First-principles data

In1 Rb1 S2 in No. 140, 300 K; r2SCAN+rVV10; frequency below which phonons contribute 50% of κL in 100 nm grains: 53 cm^-1; frequency below which phonons contribute 90% of κL in 100 nm grains: 140 cm^-1
hexagonal BaZrSe3 in No. 194, p-type transport; r2SCAN+SOC (remark: The undoped crystal's own electrons and holes change the coefficient by 10 μV/K or more up to 10¹⁹ per cm³ at 300 K, up to 10²⁰ at 600 K and up to 10²⁰ at 900 K, and the second set's often at heavier doping and lower temperature too. Those values hang on the gap, and on giving electrons and holes the same relaxation time. r2SCAN can close a real gap. HSE06 gives these bands a gap of 0.02 eV); highest power factor normalised by the relaxation time at 300 K with a Seebeck coefficient of magnitude no less than 100 microvolts per K: 9.6 ×10¹⁰ W/(m K² s)